1. RbPbVO5 (space group #15): r²SCAN with spin–orbit coupling spin splitting of the valence band 0.00 meV, coefficient α of the SOC-induced valence-band spin splitting 0.00 eV Å, conduction-electron spin splitting 0.00 meV, spin-splitting coefficient αCB 0.00 eV Å
2. NaInP2O7 (space group #14): r²SCAN with spin–orbit coupling spin splitting of the valence band 0.00 meV, coefficient α of the SOC-induced valence-band spin splitting 0.00 eV Å, conduction-electron spin splitting 0.00 meV, spin-splitting coefficient αCB 0.00 eV Å
3. C5H11IN2OS (space group #2): r²SCAN with spin–orbit coupling spin splitting of the valence band 0.00 meV, coefficient α of the SOC-induced valence-band spin splitting 0.00 eV Å, conduction-electron spin splitting 0.00 meV, spin-splitting coefficient αCB 0.00 eV Å
4. Rb2Li2TeSe (space group #99): r²SCAN with spin–orbit coupling spin splitting of the valence band 0.00 meV, conduction-electron spin splitting 0.00 meV
5. RbNaAgP (space group #11): r²SCAN with spin–orbit coupling spin splitting of the valence band 0.00 meV, coefficient α of the SOC-induced valence-band spin splitting 0.00 eV Å, conduction-electron spin splitting 0.00 meV, spin-splitting coefficient αCB 0.00 eV Å
6. SrCaZnP2 (space group Cmc21): r²SCAN with spin–orbit coupling spin splitting of the valence band 0.00 meV, coefficient α of the SOC-induced valence-band spin splitting 0.16 eV Å, conduction-electron spin splitting 0.00 meV
7. AgCu2AsS4 (space group #121): r²SCAN with spin–orbit coupling spin splitting of the valence band 4 meV, coefficient α of the SOC-induced valence-band spin splitting 0.15 eV Å, conduction-electron spin splitting 0.00 meV
8. K3CuO2 (space group #92): r²SCAN with spin–orbit coupling spin splitting of the valence band 0.00 meV, conduction-electron spin splitting 0.00 meV